compound & symmetry & system & method & remark & result \\
\hline
orthorhombic MnFe$_2$Pt$_4$Ni$_5$ & Pmm2, No. 25 & - & DFT (PBE) & - & DOS within ~0.4 eV of E$_F$ 0.896 states/eV per atom; spin polarization near E$_F$ -28.09 %; highest spin magnetic moment among all atomic sites 3.334 μB \\
orthorhombic Ni$_4$GeSi & Pmn2$_1$, No. 31 & - & LAK & - & DOS within ~0.4 eV of E$_F$ 0.412 states/eV per atom \\
monoclinic Cd$_2$ZnO$_3$ & C2/m, No. 12 & - & rev-vdW-DF2 & - & DOS within ~0.4 eV of E$_F$ 0.176 states/eV per atom \\
ThMn12-type Be$_{12}$Ti & - & - & DFT (PBEsol) & - & DOS within ~0.4 eV of E$_F$ 0.221 states/eV per atom \\
trigonal Cr$_2$WMoN$_4$ & P3m1, No. 156 & - & DFT (PBE) & - & DOS within ~0.4 eV of E$_F$ 0.594 states/eV per atom \\
hexagonal RbAg$_4$In$_6$ & P-6m2, No. 187 & under an applied pressure of 2 GPa & SCAN & - & DOS within ~0.4 eV of E$_F$ 0.294 states/eV per atom \\
KLaMoO4 & P4/nmm & - & DFT (PBEsol) & - & DOS within ~0.4 eV of E$_F$ 0.467 states/eV per atom; spin polarization near E$_F$ 36.94 %; polycrystalline shear modulus in the Voigt-Reuss-Hill approximation 43.78 GPa; Young's modulus (Voigt–Reuss–Hill average) 114.4 GPa; C$_{11}$ 203.8 GPa; C$_{12}$ 52.66 GPa \\
trigonal Co$_5$Ni$_3$SiGe$_3$ & P3m1, No. 156 & - & DFT (PBE) & - & DOS within ~0.4 eV of E$_F$ 0.810 states/eV per atom; spin polarization near E$_F$ -12.30 %; highest spin magnetic moment among all atomic sites 0.550 μB \\
tetragonal Ca$_2$Mn$_2$N & P4/mmm, No. 123 & +1% biaxial strain parallel to (001) & DFT (PBE) & - & DOS within ~0.4 eV of E$_F$ 0.815 states/eV per atom; energy relative to the unstrained structure 1.315 meV per atom; average of the two in-plane principal stresses (tension taken as positive) 0.996 GPa \\
tetragonal Na$_2$Mn$_2$PAs & P4mm, No. 99 & FM ordering & DFT (PBE) & - & DOS within ~0.4 eV of E$_F$ 0.579 states/eV per atom; spin polarization near E$_F$ -17.58 %; highest spin magnetic moment among all atomic sites 1.562 μB \\
trigonal TiPtSe$_2$Te$_2$ & P3m1, No. 156 & +1.5% biaxial strain parallel to (0001) & PBE+D3(BJ) & doubtful: the average over energy may be far from the value at the Fermi level itself, and can even change the other way & DOS within ~0.4 eV of E$_F$ 0.418 states/eV per atom \\
trigonal AlB$_2$As$_3$ & P3m1, No. 156 & +0.8% biaxial strain parallel to (0001) & r²SCAN+rVV10 & - & DOS within ~0.4 eV of E$_F$ 0.192 states/eV per atom; energy relative to the unstrained structure 2.066 meV per atom; average of the two in-plane principal stresses (tension taken as positive) 2.442 GPa \\
ScB7N8 & Imm2 & - & r²SCAN+D3(BJ) & - & DOS within ~0.4 eV of E$_F$ 0.102 states/eV per atom \\
rhombohedral W$_3$Nb$_3$Co$_7$ & R3m, No. 160 & at the lattice parameters of W$_3$Mo$_3$Co$_7$ & LAK & - & DOS within ~0.4 eV of E$_F$ 1.026 states/eV per atom \\
Si7C3Ge4 & R3m & -3% biaxial strain in the (0001) plane, other dimensions held & GFN1-xTB (tight binding) & - & DOS within ~0.4 eV of E$_F$ 0.137 states/eV per atom \\
orthorhombic AuZnGa$_4$ & Pmn2$_1$, No. 31 & - & PBE+D4 & doubtful: the average over energy may be far from the value at the Fermi level itself, and can even change the other way & DOS within ~0.4 eV of E$_F$ 0.321 states/eV per atom \\
monoclinic Ga$_6$SbBi$_5$ & Cm, No. 8 & under uniaxial strain of -4.5% in the [010] direction, other dimensions fixed & rev-vdW-DF2 & - & DOS within ~0.4 eV of E$_F$ 0.098 states/eV per atom \\
orthorhombic La$_2$Ag$_3$Au$_3$Al$_4$ & Amm2, No. 38 & at the lattice parameters of La$_2$Ag$_3$Cu$_3$Al$_4$ & DFT (PBE) & - & DOS within ~0.4 eV of E$_F$ 0.426 states/eV per atom \\
monoclinic Hf$_3$W$_3$C$_5$ & Cm, No. 8 & - & SCAN & - & DOS within ~0.4 eV of E$_F$ 0.343 states/eV per atom \\
MoC2 & P63/mmc & on the lattice of MoB2 & vdW-DF & - & DOS within ~0.4 eV of E$_F$ 0.521 states/eV per atom \\
tetragonal potassium perruthenate & I4$_1$/a, No. 88 & - & DFT (PBE) & doubtful & DOS within ~0.4 eV of E$_F$ 0.526 states/eV per atom; spin polarization near E$_F$ 61.52 % \\
hexagonal Ti$_2$Ta$_3$NbN$_6$ & P-6m2, No. 187 & at the lattice parameters of Hf$_2$Ta$_3$NbN$_6$ & DFT (r2SCAN) & - & DOS within ~0.4 eV of E$_F$ 0.362 states/eV per atom \\
orthorhombic AgAl$_5$ & Pmmn, No. 59 & under an applied pressure of 1.5 GPa & DFT (LDA) & - & DOS within ~0.4 eV of E$_F$ 0.393 states/eV per atom \\
monoclinic IrMn & C2/m, No. 12 & (001)-plane biaxial strain: +1.5%, cell clamped out of plane & DFT (PBEsol) & - & DOS within ~0.4 eV of E$_F$ 0.893 states/eV per atom; highest spin magnetic moment among all atomic sites 2.801 μB; energy relative to the unstrained structure 8.240 meV per atom; average of the two in-plane principal stresses (tension taken as positive) 7.166 GPa \\
rhombohedral Co$_2$Ni$_3$Si$_{10}$ & R-3m, No. 166 & - & DFT (r2SCAN) & - & DOS within ~0.4 eV of E$_F$ 0.158 states/eV per atom \\
tetragonal pentamolybdenum trisilicide & - & - & DFT (PBE) & - & DOS within ~0.4 eV of E$_F$ 0.658 states/eV per atom \\
Ta2VC3 & C2/c & - & SCAN & - & DOS within ~0.4 eV of E$_F$ 0.422 states/eV per atom \\
tetragonal BaSr$_2$Nb$_3$O$_9$ & P4/mmm, No. 123 & +1.6% biaxial strain parallel to (110) & DFT (PBE) & - & DOS within ~0.4 eV of E$_F$ 0.256 states/eV per atom; average of the two in-plane principal stresses (tension taken as positive) 4.488 GPa \\
orthorhombic TaNbO$_4$ & Pmmm, No. 47 & ε_[010] = +0.5%, uniaxial & DFT (PBEsol) & - & DOS within ~0.4 eV of E$_F$ 0.424 states/eV per atom; energy relative to the unstrained structure 0.358 meV per atom; stress along the uniaxial loading direction (positive for tension) 2.344 GPa \\
TiPt3Se8 & C2/m & +2.4% biaxial strain in the (100) plane & DFT (r2SCAN) & - & DOS within ~0.4 eV of E$_F$ 0.282 states/eV per atom \\
orthorhombic V$_2$WMoS$_8$ & Pmm2, No. 25 & - & PBE+D3(BJ) & doubtful & DOS within ~0.4 eV of E$_F$ 0.458 states/eV per atom \\
trigonal TaW$_5$CN$_5$ & P3m1, No. 156 & - & r²SCAN+rVV10 & - & DOS within ~0.4 eV of E$_F$ 0.367 states/eV per atom \\